DFT results

Na2TaNbO6 (space group R3, no. 146) by MACE-MPA-0 (machine-learned potential) → lowest optical phonon at the zone centre (negative if imaginary) 89.12 cm⁻¹
LiPt2Sn (space group P63/mmc, no. 194), biaxial ε∥ = +0.75%, (0001) plane by DFT (PBE) → theoretical band gap 0.00 eV
YTlBr4 (space group Cmmm), +1.5% uniaxial strain along [001] by DFT (PBEsol) → volume 37.8 Å³/atom
Pt2GaBi (space group Pmmn) by DFT (PBEsol) (remark: without LO-TO splitting) → highest zone-center phonon frequency 208 cm-1